| Compound | Symmetry | Functional | Average distance between Pb and its 12 nearest neighbours [Å] |
|---|---|---|---|
| orthorhombic BaF$_{12}$Mg$_{2}$Pb$_{3}$ | Amm2, no. 38 | HSE06 | 2.878 |